DFT results

With EAM (force field), we obtain for AgTiAl2 (P-6m2) (remark: doubtful: it relaxed to a cell whose proportions differ from the given one's by over 8%) a shear modulus (VRH average) of 25.19 GPa, an isotropic Young's modulus in the Voigt–Reuss–Hill (VRH) scheme of 68.95 GPa, an elastic tensor component C11 of 130.6 GPa, an elastic tensor component C12 of 74.42 GPa, an elastic tensor component C13 of 54.97 GPa and an elastic tensor component C33 of 156.3 GPa. Calculations on Ta3CB2 (Amm2) with r²SCAN+SOC yield a theoretical Eg of 0.00 eV. With LDA+SOC, we obtain for hcp Hf a N(E) within ~0.2 eV of EF of 0.902 states/eV per atom. Calculations on TiO2 (Fm-3m) (constrained to the HfO2 lattice) with r²SCAN yield an avg. NN distance rNN of 2.180 angstrom and a mean distance d_avg of the 8 nearest atoms from the Ti site of 2.180 angstrom. Calculations on Pd2CoNiSn2Si2 (Pm) with GGA-PBEsol yield a crystal density of 8.287 g/cm3, an avg. NN distance rNN of 2.384 angstrom, an a-axis lattice constant of 5.619 angstrom, a lattice constant b of 3.522 angstrom, a c lattice constant of 6.319 angstrom and a lattice angle β of the conventional cell of 91.27 degrees. With GGA-PBEsol, we obtain for Cu3HgC (Pm-3m) (under biaxial strain of +1.2% in the (001) plane) a theoretical Eg of 0.00 eV. Calculations on Li2CdSiSe4 (I-4) (under biaxial strain of +2.4% in the (001) plane) with HSE06@PBE yield a theoretical minimum vertical band gap of 3.324 eV. Calculations on 1T-SnS2 with GLLB-SC yield a directionally averaged hole effective mass (harmonic mean) of 0.767 mₑ. With PET-OMat-S (machine-learned potential), we obtain for Nb4VN5 (I4/mmm) a volume of 10.7 Å3/atom. Calculations on Li2GeO3 (Cmc21) (under biaxial strain of +0.5% in the (010) plane) with GGA-PBE yield a lowest Γ-point phonon frequency excluding acoustic modes (imaginary reported as negative) of 149.8 cm-1. Calculations on Ti2CN (P4/mmm) with GGA-PBE yield a bulk modulus B0 of 265 GPa. Calculations on ordered MgS0.5Se0.25Te0.25 (P3m1) (under biaxial strain of -4.5% in the (0001) plane) with PET-OMat-S (machine-learned potential) yield an elastic strain energy of 28.51 meV/atom and a direction-averaged in-plane stress σip (positive for tension) of -3.999 GPa. Calculations on ordered Mg0.5Zn0.5O (Pmc21) ([001]–[100] shear strain: +4.5%) with rigid-ion Morse (force field) yield an elastic strain energy of 3.067 meV/atom and a τ_shear of 1.846 GPa. With SevenNet-l3i5+D3(BJ) (machine-learned potential), we obtain for ordered Cd0.2Zn0.8Te (R3m) a bulk modulus B0 of 48 GPa. With vdW-DF-cx, we obtain for Pd2BiAs (P-6m2) (on the lattice of Pd2BiSb) a total density of states (TDOS) at EF of 0.547 states/eV per atom and a Fermi-surface average of vF of 6.855 10⁵ m/s. With GFN1-xTB (tight binding), we obtain for SnGeSi (P-3m1) ([11-20] axis strained uniaxially by -0.75%) a volume of 25.9 Å3/atom.